Calculated properties

crystal	system	functional	remark	result
amorphous mixed oxide of indium, gallium and zinc in the atomic proportions 1:3:2	Zn atom (with a share of the trapped electrons; neighbours O at 1.98, 2.02 and 2.10 Å; nearest metal Ga at 2.47 Å; 1.61 Å from the defect) at an O vacancy holding one H (charge -1; as H on metal; the missing O was bonded to 1 Ga and 3 Zn; nearest metals Ga at 1.6 Å, Zn at 1.6 Å, Ga at 2.0 Å, Ga at 3.2 Å and Ga at 3.3 Å)	HSE06 ΔSCF on r2SCAN geometries	not checked against measurements; a learned potential made the glass; it may ionize in a larger cell; metals trap two of the electrons, and in HSE06 such forms are almost never as stable as charge +1; without the cell's charged background, about 0.2 eV higher per unit of positive charge	Zn 2p core-level shift (CLS) from the mean Zn binding energy in the pristine film -0.61 eV
gaseous Rh(SiH2Cl)Cl2	-	r2SCAN-D4//ωB97X-D3(BJ)	-	spin-state splitting (singlet minus triplet) 13.7 kJ/mol